DFT results

Crystal; Symmetry; Functional; Largest lasting moment of a d shell in the paramagnet [μB]; Largest instantaneous moment of a d shell [μB]
magnesium telluromolybdate; No. 149; PBEsol+DMFT; 0.000; 1.587